Calculated properties

| Compound | Symmetry | System | Functional | Remark | Result |
|---|---|---|---|---|---|
| AuCu3-type uranium trialuminide | - | +2.25% [001] uniaxial strain, lateral dimensions fixed | DFT-r2SCAN | not the ground state | density of states within about 0.2 eV of the Fermi level 0.648 states/eV per atom; spin polarisation near the Fermi level 37.38 %; largest spin moment on one atom 2.253 μB; energy relative to the unstrained cell 4.996 meV/atom; uniaxial stress, positive in tension 3.630 GPa |
| OsTaTi2 | P4/mmm | - | DFT (LDA) | - | density of states within about 0.2 eV of the Fermi level 0.880 states/eV per atom; mean Fermi velocity 3.979 10⁵ m/s |
| Co2Al | P63/mmc | on the lattice of Pd2Al | SCAN | - | density of states within about 0.2 eV of the Fermi level 0.620 states/eV per atom; spin polarisation near the Fermi level -59.41 %; largest spin moment on one atom 2.014 μB |
| TaSrO2 | C2/m | in the CaTaO2 lattice | vdW-DF-C09 | - | density of states within about 0.2 eV of the Fermi level 0.378 states/eV per atom |
| Al4CuNi4Ir | Cm | (100) plane strained biaxially by +3% | WC | - | density of states within about 0.2 eV of the Fermi level 0.530 states/eV per atom |
| LaFe2Zn2C | P4/mmm | on the lattice of LaRu2Zn2C | DFT-r2SCAN | - | density of states within about 0.2 eV of the Fermi level 0.647 states/eV per atom; spin polarisation near the Fermi level -21.46 %; elastic constant C11 75.07 GPa; elastic constant C12 149.1 GPa; elastic constant C13 65.94 GPa; elastic constant C33 177.4 GPa |
| Ga2Ru4MnMg | P4/mmm | - | r2SCAN+rVV10 | doubtful | density of states within about 0.2 eV of the Fermi level 0.697 states/eV per atom; spin polarisation near the Fermi level 33.34 %; largest spin moment on one atom 3.113 μB |
| ReTiSe4 | - | two-dimensional (2D) nanosheet | rev-vdW-DF2 | - | density of states within about 0.2 eV of the Fermi level 0.408 states/eV per atom |
| W2FeB2 | P4/mbm | - | DFT-PBEsol | - | density of states within about 0.2 eV of the Fermi level 0.501 states/eV per atom; spin polarisation near the Fermi level -43.48 %; largest spin moment on one atom 1.512 μB; orbital moment of the most magnetic element 0.106 μB |
| Sc4CoCu2Ga | R-3m | - | DFT-r2SCAN | - | density of states within about 0.2 eV of the Fermi level 0.589 states/eV per atom |
| B5NAs4 | R3m | - | DFT-PBEsol | - | density of states within about 0.2 eV of the Fermi level 0.031 states/eV per atom |
| Hf2TaS2Se4 | P3m1 | - | TASK | - | density of states within about 0.2 eV of the Fermi level 0.261 states/eV per atom |